First-principles data

Crystal  Space group  Theory  Remark  Result
Ga2AlAs3  P-3m1  GFN1-xTB (tight binding)  -  c44 34.91 GPa; Poisson's ratio from the Hill-averaged bulk and shear moduli 0.371; polycrystalline longitudinal sound velocity 4.153 km s⁻¹; isotropic aggregate V_S 1.882 km s⁻¹; Debye characteristic temperature from elastic data 238.6 K
CaVNiAs2  I-4m2  MACE-MPA-0 (machine-learned potential)  -  c44 17.51 GPa; Poisson's ratio from the Hill-averaged bulk and shear moduli 0.330; polycrystalline longitudinal sound velocity 4.002 km s⁻¹; isotropic aggregate V_S 2.016 km s⁻¹; Debye characteristic temperature from elastic data 255.4 K
BaMg2Bi2  I4/mmm  PBEsol  -  c44 10.47 GPa; Poisson's ratio from the Hill-averaged bulk and shear moduli 0.305; polycrystalline longitudinal sound velocity 2.926 km s⁻¹; isotropic aggregate V_S 1.549 km s⁻¹; Debye characteristic temperature from elastic data 163.3 K
InAuSn  F-43m  PBEsol  -  c44 16.04 GPa; free-carrier plasma energy averaged over all directions 6.681 eV; directionally averaged resistivity–mean free path product 12.57 10⁻¹⁶ Ω m²; Poisson's ratio from the Hill-averaged bulk and shear moduli 0.395; polycrystalline longitudinal sound velocity 3.137 km s⁻¹; isotropic aggregate V_S 1.306 km s⁻¹
NbSiC2  P63mc  SevenNet-l3i5 (machine-learned potential)  -  c44 33.46 GPa; Poisson's ratio from the Hill-averaged bulk and shear moduli 0.350; polycrystalline longitudinal sound velocity 7.295 km s⁻¹; isotropic aggregate V_S 3.501 km s⁻¹; Debye characteristic temperature from elastic data 506.1 K
MgNbGa2  P4/mmm  MACE-MPA-0 (machine-learned potential)  -  c44 62.80 GPa; Poisson's ratio from the Hill-averaged bulk and shear moduli 0.288; polycrystalline longitudinal sound velocity 5.067 km s⁻¹; isotropic aggregate V_S 2.766 km s⁻¹; Debye characteristic temperature from elastic data 359.2 K
CuAgZn2  Fm-3m  HISS  -  c44 70.99 GPa; Poisson's ratio from the Hill-averaged bulk and shear moduli 0.359
FeMn4  I4/m  SevenNet-0 (machine-learned potential)  not the ground state  c44 144.3 GPa; Poisson's ratio from the Hill-averaged bulk and shear moduli 0.366; polycrystalline longitudinal sound velocity 6.415 km s⁻¹; isotropic aggregate V_S 2.952 km s⁻¹; Debye characteristic temperature from elastic data 448.9 K
RbK2ScCl6  R-3  PBEsol  -  c44 6.62 GPa; highest Gamma-point phonon wavenumber of the calculated cell 281.1 cm^-1; mixing enthalpy with respect to R-3 K3ScCl6 and R-3 Rb3ScCl6 5.982 meV atom⁻¹; Poisson's ratio from the Hill-averaged bulk and shear moduli 0.325; polycrystalline longitudinal sound velocity 3.357 km s⁻¹; isotropic aggregate V_S 1.711 km s⁻¹
Mg3PtAl3Si2  P-62m  PET-OMat-S (machine-learned potential)  -  c44 41.45 GPa; Poisson's ratio from the Hill-averaged bulk and shear moduli 0.288; polycrystalline longitudinal sound velocity 5.661 km s⁻¹; isotropic aggregate V_S 3.089 km s⁻¹; Debye characteristic temperature from elastic data 395.3 K
Y4In2O  I4/mmm  PBEsol  -  c44 23.73 GPa; Poisson's ratio from the Hill-averaged bulk and shear moduli 0.277; polycrystalline longitudinal sound velocity 4.580 km s⁻¹; isotropic aggregate V_S 2.546 km s⁻¹; Debye characteristic temperature from elastic data 291.4 K
Ti3VC3N  R3m  PET-OMat-S (machine-learned potential)  -  c44 188.3 GPa; Poisson's ratio from the Hill-averaged bulk and shear moduli 0.226; polycrystalline longitudinal sound velocity 9.706 km s⁻¹; isotropic aggregate V_S 5.778 km s⁻¹; Debye characteristic temperature from elastic data 891.8 K
Ti2MoC2Si  P63mc  PET-OMAD-S (machine-learned potential)  -  c44 169.0 GPa; Poisson's ratio from the Hill-averaged bulk and shear moduli 0.248; polycrystalline longitudinal sound velocity 7.877 km s⁻¹; isotropic aggregate V_S 4.562 km s⁻¹; Debye characteristic temperature from elastic data 665.1 K
BaPtSe  P63/mmc  PET-OMAD-S (machine-learned potential)  -  c44 28.81 GPa; Poisson's ratio from the Hill-averaged bulk and shear moduli 0.312; polycrystalline longitudinal sound velocity 3.450 km s⁻¹; isotropic aggregate V_S 1.804 km s⁻¹; Debye characteristic temperature from elastic data 205.8 K
MgP2O6  P-31m  PET-OMAD-S (machine-learned potential)  -  c44 71.46 GPa; Poisson's ratio from the Hill-averaged bulk and shear moduli 0.232; polycrystalline longitudinal sound velocity 9.226 km s⁻¹; isotropic aggregate V_S 5.447 km s⁻¹; Debye characteristic temperature from elastic data 872.5 K
Sc3ZnIn3Si2  P-62m  PET-OMAD-S (machine-learned potential)  -  c44 40.73 GPa; Poisson's ratio from the Hill-averaged bulk and shear moduli 0.297; polycrystalline longitudinal sound velocity 4.808 km s⁻¹; isotropic aggregate V_S 2.583 km s⁻¹; Debye characteristic temperature from elastic data 320.9 K
Mg2ScCu3  P4/mmm  MACE-MPA-0 (machine-learned potential)  -  c44 46.64 GPa; Poisson's ratio from the Hill-averaged bulk and shear moduli 0.279; polycrystalline longitudinal sound velocity 4.849 km s⁻¹; isotropic aggregate V_S 2.685 km s⁻¹; Debye characteristic temperature from elastic data 351.8 K
Ba2AlO3Cl  P4/nmm  MACE-MPA-0 (machine-learned potential)  -  c44 30.38 GPa; Poisson's ratio from the Hill-averaged bulk and shear moduli 0.243; polycrystalline longitudinal sound velocity 4.407 km s⁻¹; isotropic aggregate V_S 2.568 km s⁻¹; Debye characteristic temperature from elastic data 324.2 K
AgAl3P2Se2  P-4m2  PET-OMAD-S (machine-learned potential)  -  c44 34.63 GPa; Poisson's ratio from the Hill-averaged bulk and shear moduli 0.319; polycrystalline longitudinal sound velocity 5.325 km s⁻¹; isotropic aggregate V_S 2.747 km s⁻¹; Debye characteristic temperature from elastic data 325.8 K
Lu4C3  I-43d  PBEsol  -  c44 43.32 GPa; Poisson's ratio from the Hill-averaged bulk and shear moduli 0.301; polycrystalline longitudinal sound velocity 3.814 km s⁻¹; isotropic aggregate V_S 2.034 km s⁻¹; Debye characteristic temperature from elastic data 273.1 K
Ag2ScBO4  I-4  SevenNet-0 (machine-learned potential)  -  c44 18.16 GPa; Poisson's ratio from the Hill-averaged bulk and shear moduli 0.437
Rb4GaI5  I4  MACE-MPA-0 (machine-learned potential)  -  c44 2.39 GPa; Poisson's ratio from the Hill-averaged bulk and shear moduli 0.305; polycrystalline longitudinal sound velocity 2.111 km s⁻¹; isotropic aggregate V_S 1.118 km s⁻¹; Debye characteristic temperature from elastic data 101.1 K
Ti2NP  P63/mmc  PET-OMat-S (machine-learned potential)  -  c44 171.5 GPa; Poisson's ratio from the Hill-averaged bulk and shear moduli 0.232; polycrystalline longitudinal sound velocity 8.620 km s⁻¹; isotropic aggregate V_S 5.092 km s⁻¹; Debye characteristic temperature from elastic data 728.4 K
MgCdMo2N4  P-3m1  PET-OMat-S (machine-learned potential)  -  c44 47.95 GPa; Poisson's ratio from the Hill-averaged bulk and shear moduli 0.307; polycrystalline longitudinal sound velocity 6.821 km s⁻¹; isotropic aggregate V_S 3.599 km s⁻¹; Debye characteristic temperature from elastic data 542.9 K